Simulation summary

According to HLE16, Na₂AcYS₄ (P2/m) has a calculated widest gap near the Fermi level of 3.310 eV and a calculated gap between filled and empty levels of 3.310 eV. According to GW (G0W0@r2SCAN), a neutral magnesium-on-tin antisite in MgPbSnSe₃ (P3m1) (54-site supercell) has a calculated widest gap near the Fermi level of 0.695 eV and a calculated gap between filled and empty levels of 0.695 eV. According to r2SCAN+D3(BJ)-ATM, tin substituting for aluminum in GaAl₂P₂Sb (I4̄m2) (1-in-10 replacement) has a calculated widest gap near the Fermi level of 0.915 eV and a calculated gap between filled and empty levels of 0.000 eV. According to PBEsol, vanadium substituting for titanium in ordered MgZr₀.₅Ti₀.₅O₃ (P4mm) (1-in-4 replacement) has a calculated widest gap near the Fermi level of 2.023 eV and a calculated gap between filled and empty levels of 0.613 eV. At the vdW-DF level, Br substituting for Se (site 2 of 2) in Pb3SSeTe (P3m1) (1 in 6) shows a calculated widest gap near the Fermi level of 0.754 eV and a calculated gap between filled and empty levels of 0.000 eV. According to MS-B86bl, a neutral vacancy on the tellurium sublattice (site 3 of 3) in Cd₇S₃SeTe₃ (R3m) (42-site supercell) has a calculated widest gap near the Fermi level of 0.440 eV and a calculated gap between filled and empty levels of 0.440 eV. At the HISS level, the neutral selenium self-interstitial in ordered Cd₀.₈Hg₀.₂S₀.₂Se₀.₈ (Imm2) (30-site supercell) shows a calculated widest gap near the Fermi level of 1.563 eV and a calculated gap between filled and empty levels of 1.563 eV. According to HSE06, germanium substituting for arsenic (site 5 of 6) in In₃Ga₄PAs₆ (Cm) (8.33% Ge doping) has a calculated widest gap near the Fermi level of 0.377 eV and a calculated gap between filled and empty levels of 0.000 eV.